Calculated properties

compound; symmetry; functional; CBM effective mass [m_e]
KCo2RhCl8; R-3; r²SCAN+U+rVV10; 17.00
C10H22Br2N4O2; P-1; r²SCAN+rVV10; 5.40